With DFT-HSE06, we obtain for monoclinic Ag2 Ge1 Mg1 O4 in Pc a computed least direct gap of 2.31 eV.